{"compound": "Mg3N2", "space_group": "R-3c", "method": "PBEsol", "remark": "doubtful", "static dielectric constant": 13.0}
{"compound": "FrGaO2", "space_group": "I-42d", "method": "r2SCAN", "static dielectric constant": 13.0}
{"compound": "Cs2BaCd2O4", "space_group": "C2/m", "method": "PBEsol", "static dielectric constant": 13.9}
{"compound": "YAgS2", "space_group": "C2", "method": "PBEsol", "static dielectric constant": 16.3}
{"compound": "CdAlPS", "space_group": "R3m", "method": "PBEsol", "static dielectric constant": 10.1}
{"compound": "ordered Mg0.5Cd0.5S0.5Se0.5", "space_group": "Pmc21", "method": "r2SCAN", "static dielectric constant": 7.9}
{"compound": "CsHS", "space_group": "P21/m", "method": "r2SCAN", "static dielectric constant": 6.5}
{"compound": "LiCa2AgCl6", "space_group": "R3", "method": "r2SCAN+D4", "static dielectric constant": 8.0}
{"compound": "Li2BaSnO4", "space_group": "I-42m", "system": "on the lattice of Li2BaGeO4", "method": "r2SCAN", "static dielectric constant": 8.9}
{"compound": "KGaSe2", "space_group": "I-42d", "method": "PBEsol", "static dielectric constant": 11.1}
{"compound": "BeZn2S3", "space_group": "R3m", "method": "PBEsol", "static dielectric constant": 8.5}
{"compound": "SnGeSiO6", "space_group": "P312", "system": "-4.5% biaxial strain in (0001), no Poisson relaxation", "method": "PBEsol", "static dielectric constant": 10.9}